Calculated properties

According to r2SCAN, the (10-10) surface of C14 Laves phase KAu2 (space group P63/mmc) has a work function of 2.61 eV.